Calculations on the gas-phase dissociation Nb(O)Me3 → Nb(O)Me2 + CH3 with PBE0-D3(BJ)//ωB97X-D3(BJ) (remark: not checked against measurements) yield a D_0 of 3.04 eV.
Calculations on tetrakis(dimethylamido)hafnium adsorbed on a full inhibitor layer of aniline (bound by aniline + OH* → C6H6N* + H2O; 2.7 per nm²), less one molecule per cell, on amorphous TiO₂ film surface with an areal OH density of 4.1/nm² (supercell area 1.46 nm², p_gas = 10 Pa) with transition-state theory on rev-vdW-DF2//r2SCAN+rVV10 (remark: not checked against measurements; one patch of a glass that a learned potential made; with estimated vibrations) yield a log₁₀ of the equilibrium fractional surface coverage of the undissociated molecule at 250 °C, reactions excluded of -1.0.
Calculations on the gas-phase reaction Ru(iPr-amd)2 + H2O → Ru(OH)(iPr-amd) + HiPr-amd (iPr-amd: N,N'-diisopropylacetamidinato) with PBE0-D3(BJ) yield an absolute value of the TS imaginary frequency of 446 cm^-1, an internuclear distance of the partially broken O-H bond in the activated complex of 1.126 Å, an internuclear distance of the partially broken Ru-N bond in the activated complex of 2.834 Å, a forming N-H bond length in the transition state of 1.379 Å and a forming Ru-O bond length in the transition state of 2.137 Å.
Calculations on the gas-phase dissociative ionization e⁻ + SiEt(NMe2)2 → SiEt(NMe2) + NMe2⁺ + 2 e⁻ with ωB97M-V//ωB97X-D3(BJ) (remark: not checked against measurements; a ground state's spin is unsure; the ion is taken intact, though it has a lower isomer) yield a thermodynamic threshold energy at 0 K of 10.96 eV.
With rev-vdW-DF2, we obtain for SiO(a) → O(a) + Si(a) on the (110) face of molybdenum precovered with silicon at 16.9 atoms/nm² (A = 1.12 nm²) (remark: not checked against measurements; the surface itself rearranges; the layer rearranges into a higher form than its reference, and a lower one may exist) an energy change of the surface reaction, each species adsorbed on its own of -0.18 eV.
With harmonic transition-state theory on rev-vdW-DF2, we obtain for the surface reaction CH₃C(C)CHC(C)CH_ads → CH₃C(C)CHC(C)C_ads + H_ads on single-crystal Ru(0001) (remark: this method missed its lab check on barriers) a log10 of the rate constant of the forward reaction in s⁻¹ at 200 °C of 8.3, a log10 of the rate constant of the forward reaction in s⁻¹ at 300 °C of 9.1, a log10 of the rate constant of the forward reaction in s⁻¹ at 400 °C of 9.7 and a log10(k_rev/s⁻¹) at 300 °C, per site at unit coverages of 8.2.
With r2SCAN, we obtain for an O atom (bonded to 1 In and 3 Zn; to 1 In, 1 Ga and 2 Zn without the defect; 3.02 Å from the defect) at an O vacancy holding one H (charge +1; as H on metal; the missing O was bonded to 1 In, 1 Ga and 1 Zn; nearest metals Zn at 1.7 Å, In at 2.1 Å, Ga at 2.5 Å, Ga at 3.0 Å and Zn at 3.6 Å) in amorphous phase of In-Ga-Zn-O with 2:1:1 cation stoichiometry (remark: not checked against measurements; a learned potential made the glass; includes a lasting rearrangement of the glass; without the cell's charged background, about 0.2 eV higher per unit of positive charge; with the core hole its sign may differ) an initial-state O 1s core-level shift (CLS) from the mean O binding energy in the defect-free film of 0.23 eV and an O 1s BE shift (initial state only, same atom, defective minus pristine) of -0.07 eV.
Calculations on the gas-phase abstraction TiCpCl3 + SiH3 → TiCpCl2 + SiH3Cl with transition-state theory with Eckart tunneling on PW6B95-D3(BJ)//ωB97X-D3(BJ) (remark: not checked against measurements; overstated, as the saddle lies below the reactants) yield a log10 rate constant (cm3 molecule-1 s-1, 100 °C, high-P limit) of -13.3, a log10 rate constant (cm3 molecule-1 s-1, 200 °C, high-P limit) of -13.5, a log10 rate constant (cm3 molecule-1 s-1, 300 °C, high-P limit) of -13.6 and a log10 rate constant (cm3 molecule-1 s-1, 400 °C, high-P limit) of -13.6.
Calculations on a surface Al atom (bonded to 6 Ni and 4 Al, and to Cl of the adsorbate; 0.1 Å above the adsorbate-free surface's top heavy atom) beside intact adsorbed MoOCl4 on clean NiAl(110) surface (at a coverage of 1.08/nm²) with r2SCAN ΔSCF on r2SCAN+rVV10 geometries (remark: its lab check passed, but had no case like this; may be in another magnetic state; at best metastable, as a reacted form is lower) yield an Al 2p3/2 relative binding energy (substrate line set to zero) of 0.39 eV, an initial-state contribution to the Al 2p3/2 core-level shift relative to the substrate peak of 0.48 eV and a ΔBE_final(Al 2p3/2) vs. substrate peak of -0.09 eV.
Calculations on the amorphous phase of In-Ga-Zn-O with 4:1:1 cation stoichiometry (defect-free) with HSE06 on r2SCAN geometries (remark: such values missed their lab check; a learned potential made the glass) yield a site- and sample-averaged magnitude of the quadrupolar coupling C_Q for ¹⁷O (4 quenched samples) of 3.38 MHz, a ¹⁷O NMR quadrupolar coupling C_Q (mean absolute value, minimum over 4 melt-quench models) of 3.12 MHz, a largest site-averaged ¹⁷O C_Q magnitude among 4 quenched models of 3.55 MHz, a scatter (1σ) of the mean size of the quadrupole coupling C_Q of ¹⁷O (over 4 quenched samples) of 0.18 MHz, a mean size of the quadrupole coupling C_Q of ⁶⁷Zn (mean over 4 quenched samples) of 24.6 MHz and a mean size of the quadrupole coupling C_Q of ⁶⁷Zn (lowest of 4 quenched samples) of 22.0 MHz.
Calculations on the second transition state in the aqueous cleavage of the Si-Cl bond of SiH3-Cl by water (helped by HF) (3 further explicit waters, etchant at 1 mol/L, associative path; at this point: Si-Cl breaks and 4 H transfers) with ωB97M-V/SMD//B3LYP-D4 yield a WBI of the Si–Cl bond to the leaving group of 0.30, a q_IAO(central Si) of 0.93 e and an IAO partial charge of the leaving chlorine atom of -0.71 e.
Calculations on a single Cl-for-O substitution in an amorphous oxide with cation composition In:Ga:Zn = 1:1:2 (site: O, original neighbors: Zn 1.93 Å, Zn 2.01 Å, In 2.08 Å, Zn 2.11 Å, Fermi level: CBM, reference states: ½Cl₂ and ½O₂) with DD-PBE0 (remark: a learned potential made the glass; not checked against measurements; one site in one model) yield an energy of formation for charge state +1 of 1.72 eV.
Calculations on the reaction N-H* + Ru(C6H6)(chd) → N-Ru(C6H6)(chd·H)* (Ru(C6H6)(chd) = (benzene)(1,3-cyclohexadiene)ruthenium) on AlN(0001), with NH2 on three in four of the top Al atoms and NH3 on the rest (1.00 nm² cell, gas at 10 Pa) with transition-state theory on rev-vdW-DF2//r2SCAN+rVV10 (remark: this method missed its lab check on sticking probabilities; a lower path may exist; the polar slab has an unscreened field) yield a lg(k/s⁻¹) for the reaction starting from the adsorbed state, 250 °C of -10.5.
Calculations on the band of the symmetric C-H stretch of CH2 bonded to C and Si (one mode per cell) at the reacting site after the step O-H* + Si(nPr)Cl3 → O-Si(nPr)Cl2* + HCl on Q³ α-cristobalite SiO₂(101) surface (4.9 SiOH nm⁻²) (simulation cell of 1.6 nm²) with PBEsol (remark: such values missed their lab check in r2SCAN+rVV10; the product may have lower forms) yield a harmonic vibrational frequency of 2937 cm^-1.
Calculations on the reaction Ni(tmeda)Cl2* + SiCl3* → Ni(tmeda)Cl* + SiCl4* on Ni/Si-terminated NiSi(111) (tmeda: tetramethylethylenediamine) with r2SCAN+rVV10//rev-vdW-DF2 (remark: the same calculation in rev-vdW-DF2 missed its lab check; the path may rise further; only an estimate, as no saddle converged) yield an activation energy E_a (reference: reactants adsorbed separately) of 0.59 eV.
With r2SCAN, we obtain for a Na interstitial defect in inverse spinel SnZn₂O₄ (P4₁22) a Bader charge on Na for defect charge state q = +1 of 0.85 e.